[PBEsol] ScAuGe (P63mc), at 15 GPa (remark: doubtful): near-Fermi-level density of states (DOS, window half-width ≈ 0.2 eV) = 0.194 states/eV per atom